Simulation summary

| formula | space group | theory | remark | electronic density of states near the Fermi level (within about 0.2 eV) [states/eV per atom] |
|---|---|---|---|---|
| CuAlO2 (cuprous aluminate) | P4/mmm | vdW-DF-cx | doubtful | 0.267 |